Formula & Symmetry & Functional & Result \\
\hline
CGeSi$_2$ & R3m, no. 160 & GGA-PBE & D(E) averaged from about 0.4 eV below to about 0.4 eV above E$_F$ 0.186 states/eV per atom \\
GaInS$_3$ & Cm, no. 8 & GGA-PBE & directionally averaged hole effective mass (harmonic mean) 1.242 m_0; G$_{VRH}$ 14.25 GPa; Hill Young's modulus E$_H$ 35.66 GPa \\